According to PBEsol, the (11-20) surface of AgGaSeTe (P3m1) (9.6 Å film) has an EA of 4.48 eV.
According to PBE, a wurtzite InSb(10-10) slab (thickness t = 4.0 Å) has a computed energy gap of 1.10 eV. In experiments on bulk InSb (cubic, F-43m), the band gap is 0.18 eV (300 K).
According to r²SCAN, an orthorhombic MoPtNi(100) slab (Imm2, No. 44) (thickness t = 6.7 Å) has a work function φ of 4.78 eV.
At the PBEsol level, Mo on the W site (Mo_{W}) (site 2 of 2) in tetragonal TaW3Si8 (P4/mmm, No. 123) (1-in-6 replacement) shows a substitution energy E_sub of -0.39 eV.
At the RPBE level, monoclinic LaLuO3 (P21/m, No. 11) (remark: doubtful) shows a harmonic average of the effective mass of holes over crystal directions of 3.979 m_0.
At the PBE level, monoclinic Ga2Al2NP3 (Pm, No. 6) shows a formation energy from the elements of -0.41 eV atom⁻¹.
At the LDA level, MnP-type CrP shows an electronic density of states near the Fermi level (within about 0.2 eV) of 0.874 states/eV per atom.
At the PBE level, a hexagonal ScP(11-20) slab (P63/mmc, No. 194) (thickness t = 9.2 Å) (remark: doubtful: it includes the strain energy of another functional's geometry) shows an E_surf of 1.53 J m⁻².